DFT results

BEEF-vdW gives Fe1 Pd1 Sc4 (P4/mmm) (on the lattice of Sc4FeCo) a reflectance at 589 nm of 48.35 %, a refractive index at 589 nm of 2.709, an extinction coefficient at 589 nm of 2.688, a refractive index at 193 nm of 0.861 and an extinction coefficient at 193 nm of 2.117.